{"formula": "fluorinated (001) surface of monoclinic HfO₂ with a bridging F coverage of 7.6 nm⁻²", "case": "C atom (bonded to 3 C and Ru; one of 2 alike) of intact adsorbed Ru(EtCp)2, coverage 0.95 per nm²", "xc": "r2SCAN+rVV10", "remark": "one of several forms of this termination; the surface is metastable, as it has a lower form", "minimum C–C bond length [Å]": 1.43, "longest C–C bond [Å]": 1.50, "r(C-Ru) [Å]": 2.19, "height along the surface normal, measured from the adsorbate-free slab's topmost heavy atom [Å]": 4.5}